First-principles data

Ga at the Σ17 (530)[001] symmetric tilt grain boundary in bcc Mo, one solute atom per 0.87 nm²
functional: DFT-PBEsol
remark: the same calculation in r2SCAN missed its lab check
E<sub>seg</sub> at the most favorable segregation site, relative to a substitutional site in bulk Mo (negative if bound): -0.35 eV